Calculated properties

gaseous TiCl4(NMe3), name: tetrachloro(trimethylamine)titanium; binary-encounter-Bethe (BEB) theory on G0W0 levels//ωB97X-D3(BJ) (remark: not checked against measurements); electron collisional ionisation rate coefficient in a Maxwellian plasma with kT_e = 2 eV 5.3e-16 m³/s; electron collisional ionisation rate coefficient in a Maxwellian plasma with kT_e = 3 eV 5.1e-15 m³/s; electron collisional ionisation rate coefficient in a Maxwellian plasma with kT_e = 5 eV 3.7e-14 m³/s; electron collisional ionisation rate coefficient in a Maxwellian plasma with kT_e = 10 eV 2e-13 m³/s
gaseous Si(NMe2)(OMe)2, name: (dimethylamido)dimethoxosilicon; binary-encounter-Bethe (BEB) theory on G0W0 levels//ωB97X-D3(BJ) (remark: not checked against measurements); electron collisional ionisation rate coefficient in a Maxwellian plasma with kT_e = 2 eV 6.8e-16 m³/s; electron collisional ionisation rate coefficient in a Maxwellian plasma with kT_e = 3 eV 4.6e-15 m³/s; electron collisional ionisation rate coefficient in a Maxwellian plasma with kT_e = 5 eV 2.8e-14 m³/s; electron collisional ionisation rate coefficient in a Maxwellian plasma with kT_e = 10 eV 1.4e-13 m³/s
gaseous Pd(NH2)(hfac), name: amido(hexafluoroacetylacetonato)palladium; binary-encounter-Bethe (BEB) theory on G0W0 levels//ωB97X-D3(BJ) (remark: not checked against measurements); electron collisional ionisation rate coefficient in a Maxwellian plasma with kT_e = 2 eV 4.3e-16 m³/s; electron collisional ionisation rate coefficient in a Maxwellian plasma with kT_e = 3 eV 3.6e-15 m³/s; electron collisional ionisation rate coefficient in a Maxwellian plasma with kT_e = 5 eV 2.5e-14 m³/s; electron collisional ionisation rate coefficient in a Maxwellian plasma with kT_e = 10 eV 1.5e-13 m³/s
gaseous MgPh2, name: diphenylmagnesium; binary-encounter-Bethe (BEB) theory on Hartree-Fock orbitals with an ωB97M-V threshold (remark: not checked against measurements); electron collisional ionisation rate coefficient in a Maxwellian plasma with kT_e = 2 eV 1.5e-15 m³/s; electron collisional ionisation rate coefficient in a Maxwellian plasma with kT_e = 3 eV 9.7e-15 m³/s; electron collisional ionisation rate coefficient in a Maxwellian plasma with kT_e = 5 eV 5.1e-14 m³/s; electron collisional ionisation rate coefficient in a Maxwellian plasma with kT_e = 10 eV 2.3e-13 m³/s
gaseous P(SH), name: (sulfanyl)phosphorus; binary-encounter-Bethe (BEB) theory on G0W0 levels//ωB97X-D3(BJ) (remark: not checked against measurements; a ground state's spin is unsure); electron collisional ionisation rate coefficient in a Maxwellian plasma with kT_e = 2 eV 4.4e-16 m³/s; electron collisional ionisation rate coefficient in a Maxwellian plasma with kT_e = 3 eV 3e-15 m³/s; electron collisional ionisation rate coefficient in a Maxwellian plasma with kT_e = 5 eV 1.6e-14 m³/s; electron collisional ionisation rate coefficient in a Maxwellian plasma with kT_e = 10 eV 7.2e-14 m³/s
gaseous WCl5(thf), name: pentachloro(tetrahydrofuran)tungsten; binary-encounter-Bethe (BEB) theory on G0W0 levels//ωB97X-D3(BJ) (remark: not checked against measurements); electron collisional ionisation rate coefficient in a Maxwellian plasma with kT_e = 2 eV 8.6e-16 m³/s; electron collisional ionisation rate coefficient in a Maxwellian plasma with kT_e = 3 eV 7.3e-15 m³/s; electron collisional ionisation rate coefficient in a Maxwellian plasma with kT_e = 5 eV 4.8e-14 m³/s; electron collisional ionisation rate coefficient in a Maxwellian plasma with kT_e = 10 eV 2.5e-13 m³/s
gaseous WH, name: tungsten monohydride; binary-encounter-Bethe (BEB) theory on Hartree-Fock orbitals with an ωB97M-V threshold (remark: not checked against measurements; its ionization threshold is unsure); electron collisional ionisation rate coefficient in a Maxwellian plasma with kT_e = 2 eV 8.7e-16 m³/s; electron collisional ionisation rate coefficient in a Maxwellian plasma with kT_e = 3 eV 4.8e-15 m³/s; electron collisional ionisation rate coefficient in a Maxwellian plasma with kT_e = 5 eV 2.2e-14 m³/s
gaseous ScCl2(OSiMe3), name: dichloro(trimethylsiloxo)scandium; binary-encounter-Bethe (BEB) theory on G0W0 levels//ωB97X-D3(BJ) (remark: not checked against measurements); electron collisional ionisation rate coefficient in a Maxwellian plasma with kT_e = 2 eV 4.4e-16 m³/s; electron collisional ionisation rate coefficient in a Maxwellian plasma with kT_e = 3 eV 4.3e-15 m³/s; electron collisional ionisation rate coefficient in a Maxwellian plasma with kT_e = 5 eV 3.1e-14 m³/s; electron collisional ionisation rate coefficient in a Maxwellian plasma with kT_e = 10 eV 1.7e-13 m³/s
gaseous Ga(OH)(Me-amd)2, name: bis(N,N'-dimethylacetamidinato)(hydroxo)gallium; binary-encounter-Bethe (BEB) theory on G0W0 levels//ωB97X-D3(BJ) (remark: not checked against measurements); electron collisional ionisation rate coefficient in a Maxwellian plasma with kT_e = 2 eV 1.4e-15 m³/s; electron collisional ionisation rate coefficient in a Maxwellian plasma with kT_e = 3 eV 9e-15 m³/s; electron collisional ionisation rate coefficient in a Maxwellian plasma with kT_e = 5 eV 5.2e-14 m³/s; electron collisional ionisation rate coefficient in a Maxwellian plasma with kT_e = 10 eV 2.6e-13 m³/s
gaseous Al(iBu)2, name: diisobutylaluminium; binary-encounter-Bethe (BEB) theory on G0W0 levels//ωB97X-D3(BJ) (remark: not checked against measurements); electron collisional ionisation rate coefficient in a Maxwellian plasma with kT_e = 2 eV 1.2e-15 m³/s; electron collisional ionisation rate coefficient in a Maxwellian plasma with kT_e = 3 eV 7.5e-15 m³/s; electron collisional ionisation rate coefficient in a Maxwellian plasma with kT_e = 5 eV 4.3e-14 m³/s; electron collisional ionisation rate coefficient in a Maxwellian plasma with kT_e = 10 eV 2.1e-13 m³/s
gaseous Mo(CO)(PH3), name: carbonyl(phosphine)molybdenum; binary-encounter-Bethe (BEB) theory on G0W0 levels//ωB97X-D3(BJ) (remark: not checked against measurements; a ground state's spin is unsure); electron collisional ionisation rate coefficient in a Maxwellian plasma with kT_e = 2 eV 2.6e-15 m³/s; electron collisional ionisation rate coefficient in a Maxwellian plasma with kT_e = 3 eV 1.1e-14 m³/s; electron collisional ionisation rate coefficient in a Maxwellian plasma with kT_e = 5 eV 4.5e-14 m³/s; electron collisional ionisation rate coefficient in a Maxwellian plasma with kT_e = 10 eV 1.6e-13 m³/s
gaseous TaCl2, name: tantalum dichloride; binary-encounter-Bethe (BEB) theory on G0W0 levels//ωB97X-D3(BJ) (remark: not checked against measurements; a ground state's spin is unsure); electron collisional ionisation rate coefficient in a Maxwellian plasma with kT_e = 2 eV 6.5e-16 m³/s; electron collisional ionisation rate coefficient in a Maxwellian plasma with kT_e = 3 eV 4.2e-15 m³/s; electron collisional ionisation rate coefficient in a Maxwellian plasma with kT_e = 5 eV 2.3e-14 m³/s; electron collisional ionisation rate coefficient in a Maxwellian plasma with kT_e = 10 eV 1e-13 m³/s